First-principles data

We ran r2SCAN+rVV10 on initially clean Au(111) after adsorption of 3.4 Cl atoms per nm² (0.87 nm² supercell) (remark: from a provisional projection) and found that its bond-averaged Cl–Au ICOHP for added Cl with 3-fold Au coordination in an fcc hollow is -0.94 eV and its average ICOBI-derived bond order between an added Cl atom in an fcc hollow and its 3 bonded Au neighbors is 0.16.